Calculations on SnSrBaO$_{4}$ in Cmc2$_{1}$ with DFT-HSE06 yield a calculated bandgap of 4.44 eV.
With r2SCAN+D3(BJ), we obtain for AsAt$_{3}$ in R$\bar{3}$ an incompressibility of 14 GPa.